Crystal; Space group; Theory; High-frequency dielectric constant ε∞ (r2SCAN)
strontium scandate; Cmcm; r²SCAN; 4.21
lead zinc oxide (PbZn26O27); F-43m; r²SCAN; 4.66
silver niobium oxide; C2/m; r²SCAN; 5.21
indium aluminum phosphide (In3AlP4); P-43m; r²SCAN; 8.91